Calculated properties

clean Si(001)-2x1, reaction SiH2(g) → SiH2* (addition to dangling bonds; the Si atom bridges the two sites) at neighbouring atoms of two dimers in one row (bare Ge and bare Ge), 2.36 nm² cell
functional: r2SCAN+rVV10
remark: a state with two lone dangling bonds may have a lower, spin-polarized form; a structure isn't fully relaxed
ZPE(product) − ZPE(separated reactants): 0.16 eV

Si(100)-(2×1):H with one H on each dimer atom, etch step Cl(g) → Cl (on its neighbour Si), with none of the surface's bonds parted (the first reaction of Cl• near the Si-Si back bond of (*Si)2SiCl2; once the site has reacted with 1 HCl), 1.18 nm² cell
functional: r2SCAN+rVV10
remark: a structure isn't fully relaxed; its electronic state is in doubt; without the halogen atom's spin-orbit coupling
ZPVE correction to ΔE_rxn (product relative to separated reactants): 0.01 eV